DFT results

formula, system, method, remark, result
PtH(CH3)(cod)(g) + AlH3(g) → PtH2(cod)(g) + AlH2(CH3)(g), "cod: 1,5-cyclooctadiene", ωB97X-D3(BJ), -, length of the newly formed Pt–H bond in the first product 1.59 Å; BO_Mayer(Pt–H) of the new bond in product 1 0.91; partial atomic charge (Hirshfeld) on Pt in product 1 0.17 e; length of the new aluminum–carbon bond in the second reaction product 1.95 Å; Mayer bond index for the Al-C bond formed in the second product 1.07; Hirshfeld charge on Al in the second product 0.52 e
the gas-phase ligand exchange PtF6 + GeH4 → PtHF5 + GeH3F, -, ωB97X-D3(BJ), "a species has a lower, rearranged form", length of the newly formed Pt–H bond in the first product 1.54 Å; BO_Mayer(Pt–H) of the new bond in product 1 0.87; partial atomic charge (Hirshfeld) on Pt in product 1 0.90 e